unsupported (111) nanosheet comprising 6 cationic layers of m-HfO2 (P21/c), bare, Si_Hf doping, 1 per 49 Å² cell, dopants in the middle of the film
functional: one-shot HSE06 on r2SCAN+rVV10 orbitals and geometries
remark: not checked against measurements
Si substitution energy referenced to α-cristobalite (taken up) and monoclinic HfO2 (given off): 2.417 eV per Si